Computed values

We ran DFT (PBEsol) on cadmium at the sodium position in InNaGe in F-43m (substituted fraction x = 1/8) and found that its density of states within about 0.4 eV of the Fermi energy is 0.174 states/eV per atom.
When a neutral indium vacancy in InAgMg2Ba in I4mm (45-site supercell) is calculated with DFT (PBEsol), the density of states within about 0.4 eV of the Fermi energy is 0.677 states/eV per atom.
When iridium at the ruthenium position in Al4NiCo2Ru in C2 (substituted fraction x = 1/4) is calculated with r2SCAN+rVV10, the density of states within about 0.4 eV of the Fermi energy is 0.291 states/eV per atom, the spin polarization around the Fermi energy is 25.96 %, the cell spin magnetic moment is 3.303 μ_B and the maximum atom-resolved spin moment is 0.874 μ_B.
When a neutral krypton interstitial in Ga2Ba3 in P4/mbm (30-site supercell) is calculated with DFT (PBEsol), the density of states within about 0.4 eV of the Fermi energy is 1.120 states/eV per atom.
When Ir2Mo in I41/amd is calculated with DFT (PBEsol), the density of states within about 0.4 eV of the Fermi energy is 0.734 states/eV per atom.
When Zr2GaSb3 in P-4m2 is calculated with DFT (PBEsol), the density of states within about 0.4 eV of the Fermi energy is 0.368 states/eV per atom.
When AlMg5Ca6 in Immm is calculated with r2SCAN meta-GGA, the density of states within about 0.4 eV of the Fermi energy is 0.691 states/eV per atom.
When Mn substituting for Co (site 2 of 9) in Ru4IrCo9 in P3m1 (11.1% Mn) is calculated with DFT (PBEsol), the density of states within about 0.4 eV of the Fermi energy is 1.165 states/eV per atom, the spin polarization around the Fermi energy is -7.92 % and the maximum atom-resolved spin moment is 1.675 μ_B.
When Ni7Fe2 in P-31m is calculated with DFT (PBEsol), the density of states within about 0.4 eV of the Fermi energy is 1.118 states/eV per atom, the spin polarization around the Fermi energy is -55.11 % and the maximum atom-resolved spin moment is 2.628 μ_B.
When TaZr2Si2 in P4/mbm is calculated with HSE06 hybrid DFT, the density of states within about 0.4 eV of the Fermi energy is 0.332 states/eV per atom.
When a neutral platinum vacancy in Ga3PtBa in I4mm (25-site supercell) is calculated with r2SCAN meta-GGA, the density of states within about 0.4 eV of the Fermi energy is 0.438 states/eV per atom.
When Ga4Rh3 in R-3m is calculated with r2SCAN meta-GGA, the density of states within about 0.4 eV of the Fermi energy is 0.413 states/eV per atom.
We ran r2SCAN meta-GGA on Pb substituting for Sn (next to 5 As and 1 S) in Sn4As3S in Cmmm (1 in 16) and found that its density of states within about 0.4 eV of the Fermi energy is 0.386 states/eV per atom.
When Cu11LiPt4 in Amm2 (near configuration) is calculated with r2SCAN+D3(BJ)-ATM, the density of states within about 0.4 eV of the Fermi energy is 0.414 states/eV per atom and the energy change ΔE on forming the pair from isolated defects is 0.054 eV.
When a neutral copper-on-lanthanum antisite defect (15-fold site) in Cu2Fe2La3Si4 in Immm (33-site supercell) is calculated with DFT (PBEsol), the density of states within about 0.4 eV of the Fermi energy is 0.691 states/eV per atom.
We ran r2SCAN meta-GGA on La3Rh9B2Ge in P-3m1 and found that its density of states within about 0.4 eV of the Fermi energy is 0.550 states/eV per atom.
When P substituting for C (site 5 of 6) in Ta3MoSi2C6 in P3m1 (1 in 24) is calculated with TASK, the density of states within about 0.4 eV of the Fermi energy is 0.349 states/eV per atom.
When gallium at the germanium position (site 2 of 3) in Ni6ZrGe6 in P-31m (substituted fraction x = 1/18) is calculated with SOGGA, the density of states within about 0.4 eV of the Fermi energy is 0.642 states/eV per atom.
When Mn3Fe2Pd2Ni3 in P4mm is calculated with AM05, the density of states within about 0.4 eV of the Fermi energy is 0.889 states/eV per atom, the spin polarization around the Fermi energy is -33.25 % and the maximum atom-resolved spin moment is 3.481 μ_B.
We ran rVV10 on a neutral molybdenum vacancy (next to 4 S and 2 Se) in Mo3TiS7Se in Pm (24-site supercell) (remark: doubtful: the cell, or its vacuum, may be too small for this result) and found that its density of states within about 0.4 eV of the Fermi energy is 0.518 states/eV per atom.
We ran r2SCAN meta-GGA on calcium at the yttrium position (next to 3 As and 3 Bi) in Y6As2SbBi3 in P-1 (substituted fraction x = 1/18) and found that its density of states within about 0.4 eV of the Fermi energy is 0.165 states/eV per atom.
We ran vdW-DF on Mo3W2Ta3 in R-3m and found that its density of states within about 0.4 eV of the Fermi energy is 0.560 states/eV per atom.
When Ti6PtSn in Pm-3 is calculated with rev-vdW-DF2, the density of states within about 0.4 eV of the Fermi energy is 1.210 states/eV per atom.
When carbon at the phosphorus position in V2BaP2 in I4/mmm (substituted fraction x = 1/10) is calculated with DFT (PBEsol), the density of states within about 0.4 eV of the Fermi energy is 0.664 states/eV per atom.